Simulation summary

- Cu$_2$O$_6$TeZn [C2/c, monoclinic]: r2SCAN conduction-band effective mass 6.10 mₑ
- Cs$_3$NaO$_8$Os$_2$ [P$\bar{3}$m1, trigonal]: r2SCAN conduction-band effective mass 7.70 mₑ
- C$_{12}$H$_{16}$B$_2$CaO$_6$ [P$\bar{1}$, triclinic]: r2SCAN+rVV10 conduction-band effective mass 2.20 mₑ
- O$_{10}$P$_2$V$_2$Zn [Fdd2, orthorhombic]: r2SCAN+U conduction-band effective mass 2.60 mₑ
- Fe$_2$Mn$_3$O$_8$ [Pmn2$_1$, orthorhombic]: r2SCAN+U conduction-band effective mass 3.10 mₑ
- ClLiNa$_2$O [P4/mmm, tetragonal]: r2SCAN conduction-band effective mass 0.43 mₑ
- Ba$_2$O$_6$SbTl [Fm$\bar{3}$m, cubic]: r2SCAN conduction-band effective mass 0.12 mₑ
- K2Zr(OH)6 [R-3]: r2SCAN conduction-band effective mass 4.50 mₑ